First-principles data

AlAuCu4 (space group C2/m) | r2SCAN | electronic density of states N(E_F) with SO coupling: 0.30 per eV per atom
Rb3Li2ScF9 (space group P-3m1) | HSE06 | calculated energy gap for one spin direction: 9.49 eV
K2AcNb2O7 (space group I4/mmm) | r2SCAN | electronic density of states N(E_F) with SO coupling: 0.09 per eV per atom
Cr3Mo2W (space group Cmmm) | r2SCAN | bare conduction-electron plasma energy E_p: 6.15 eV | minimum unscreened plasma energy over polarizations: 5.93 eV | position of the lowest plasmon resonance: 11.37 eV | solar absorptance α_s (opaque): 37 % | luminous transmittance T_lum for a 10 nm thin film: 11 % | hyperbolic bandwidth: 0.00 eV
Yb2FeS4 (space group Fd-3m) | r2SCAN | ytterbium 5d density of states at the Fermi energy per eV per ytterbium atom: 0.039 | ytterbium 4f density of states at the Fermi energy per eV per ytterbium atom: 3.10 | iron 3d density of states at the Fermi energy per eV per iron atom: 0.46 | sulfur 3p density of states at the Fermi energy per eV per sulfur atom: 0.066
NiC2O4 (space group P21/c) | r²SCAN+U shifted to the HSE06 gap | 589 nm index of refraction with vibration direction nearly normal to (001): 1.71 | index of refraction for b-polarized light (589 nm): 1.73 | index of refraction at 589 nm along a principal axis tilted 5° from a: 2.04
Ni9Ti2Hf (space group P4/mmm) | r2SCAN | bare conduction-electron plasma energy E_p: 2.18 eV | minimum unscreened plasma energy over polarizations: 1.60 eV | position of the lowest plasmon resonance: 15.31 eV | solar absorptance α_s (opaque): 38 % | luminous transmittance T_lum for a 10 nm thin film: 9 % | hyperbolic bandwidth: 0.00 eV
Fe6YSi6 (space group P6/mmm) | r2SCAN | average volume per atom: 13 Å3/atom